We ran HSE06 + one-dimensional multiphonon theory on the point defect Re_Ga in β-Ga₂O₃ [C2/m, no. 12] (at the Ga site with 6 O neighbors (average distance 2.00 Å), spin moment 2 μB in the +2 charge state and 3 μB in the +1 charge state) (remark: the carrier changes its orbital on the way; the host also self-traps holes; from an extrapolated curve; other routes probably dominate; the repulsion is overstated; such values missed their lab check badly, and real capture can be far faster) and found that its direct multiphonon capture cross-section at 300 K (hole capture at charge +1) is 5.2e-24 cm², its direct multiphonon capture cross-section at 450 K (hole capture at charge +1) is 4.7e-23 cm², its direct multiphonon capture coefficient at 300 K (hole capture at charge +1) is 3.1e-17 cm³/s and its activation energy of the capture cross-section near 300 K (hole capture at charge +1) is 0.14 eV.

When the gas-phase reaction MnCp(CO)2(NMe3) → MnCp(CO)(NMe3) + CO is calculated with a collision-limit estimate on r2SCAN-D4//PBE0-D3(BJ) (remark: not checked against measurements; a ground state's spin is unsure), the log10 of an upper bound on the high-pressure rate constant in s⁻¹ (200 °C) is -2.4 and the log10 of an upper bound on the high-pressure rate constant in s⁻¹ (300 °C) is 1.5.

We ran PBE0-D3(BJ)//ωB97X-D3(BJ) on the prereaction complex for gas-phase formation of Cu(CH₃CH₂O) and HCl from CuCl and CH₃CH₂OH by protonolysis (spin-zero state) (remark: not checked against measurements) and found that its enthalpy at 298 K relative to the separated reactants is -122.3 kJ/mol.

We ran r2SCAN+rVV10 with HSE06 band edges on the point defect Moᵢ in BiSbTe₃ [P2/m, no. 10] (ordered phase of the alloy) (remark: a lower state may be missing; a further charge may be stable; this method missed its lab check) and found that its highest stable charge is 3 e and its lowest stable charge is 0.00 e.